DFT results

Calculations on Lu4SnGeTe2 [I-4] with HISS+SOC (remark: doubtful: it includes the strain energy of another functional's geometry) yield a Lu2GeTe–Lu2SnTe mixing energy (I-42d endmembers as reference) of 0.631 meV/atom.